r²SCAN gives a Ga atom (bonded to 5 O; 2.51 Å from the defect) at interstitial H (charge -1; as a hydroxyl; nearest metals Ga at 2.5 Å, Ga at 2.5 Å, Zn at 2.6 Å, Zn at 3.0 Å and In at 3.3 Å) in non-crystalline InGaZnO4 (remark: not checked against measurements; a learned potential made the glass; it may ionize in a larger cell; metals trap two of the electrons, and in HSE06 such forms are almost never as stable as charge +1; includes a lasting rearrangement of the glass; without the cell's charged background, about 0.2 eV higher per unit of positive charge; with the core hole its sign may differ) an initial-state Ga 1s binding-energy shift (relative to its element's mean in the defect-free film) of -0.13 eV and an initial-state Ga 1s binding-energy shift (relative to the same atom without the defect) of -0.05 eV.